DFT results

1. monoclinic HfO$_2$, substitutional Mg impurity at the Hf site paired with a substitutional W impurity at the Hf site: DFT-r2SCAN metastable trap level E$_t$ − E$_v$ (0/+) -0.03 eV